{"compound": "Rb2CaCd2Te4", "space_group": "C2/m", "method": "GGA-PBEsol", "formation energy [eV/atom]": -0.9}
{"compound": "SrLiSi", "space_group": "P6_3/mmc", "method": "r2SCAN+SOC", "formation energy [eV/atom]": -0.3}